Calculated properties

Formula & Space group & System & Method & Remark & Specific surface energy [J m⁻²] \\
\hline
scandium zirconium nitride (Sc$_{2}$ZrN$_{2}$) & R$\bar{3}$m, No. 166 & (11$\bar{2}$0)-oriented surface, film thickness 6.4 Å & r²SCAN & - & 2.16 \\
scandium antimonide (Sc$_{2}$Sb) & P4/nmm, No. 129 & (101)-oriented surface, film thickness 3.7 Å & SOGGA & doubtful: it includes the strain energy of another functional's geometry & 1.58 \\
CaY3 & P-6m2 & (11-20) surface, 3.6 Å film & r²SCAN & doubtful: the cells may differ in a second way, such as a distortion that only some of them made, so their differences needn't come from the stated change & 0.96 \\
sodium silver chloride (NaAg$_{2}$Cl$_{3}$) & I4/mmm, No. 139 & (100)-oriented surface, film thickness 7.8 Å & r2SCAN+rVV10 & - & 0.49 \\
ordered Mg$_{0.5}$Cd$_{0.25}$Hg$_{0.25}$Se & P3m1, No. 156 & (11$\bar{2}$0)-oriented surface, film thickness 6.4 Å & r²SCAN & - & 0.39 \\
Ba-Mg-Au-Zn compound BaMgAu$_{2}$Zn & I$\bar{4}$m2, No. 119 & (100)-oriented surface, film thickness 8.7 Å & DFT-LDA & doubtful: it includes the strain energy of another functional's geometry & 1.13 \\
Mg-La-Y compound Mg$_{5}$LaY$_{2}$ & I4/mmm, No. 139 & (100)-oriented surface, film thickness 7.9 Å & HISS & doubtful: it includes the strain energy of another functional's geometry & 0.98 \\
ordered Rb$_{0.5}$K$_{0.5}$C & Pnma, No. 62 & (010)-oriented surface, film thickness 5.7 Å & DFT-LDA & doubtful: it includes the strain energy of another functional's geometry & 0.32 \\
Y-Pd-Al compound Y$_{3}$Pd$_{2}$Al & P4/mmm, No. 123 & (110)-oriented surface, film thickness 7.3 Å & r²SCAN & - & 1.15 \\
Rh-Pd compound RhPd$_{8}$ & I4/mmm, No. 139 & (110)-oriented surface, film thickness 5.8 Å & HSE & doubtful: it includes the strain energy of another functional's geometry & 1.43 \\
potassium sodium phosphide (KNa$_{2}$P) & Pmmn, No. 59 & (100)-oriented surface, film thickness 19.6 Å & PBEsol+D3(BJ) & doubtful: it includes the strain energy of another functional's geometry & 0.70 \\
Zr-Ti-In compound ZrTi$_{2}$In$_{5}$ & I4/mmm, No. 139 & (100)-oriented surface, film thickness 6.4 Å & HSE & doubtful: it includes the strain energy of another functional's geometry & 1.34 \\